Calculations on a neutral Cd vacancy in CdGa2SiO6 (P-3m1) (40-atom cell, from the pure elements) with r²SCAN yield a formation energy of 4.58 eV.
With GGA-PBEsol, we obtain for neutral antisite calcium on the magnesium sublattice in orthorhombic MgCaBaTe$_3$ (#63) (relative to the pure elements, supercell of 36 atoms) a formation energy of -0.59 eV.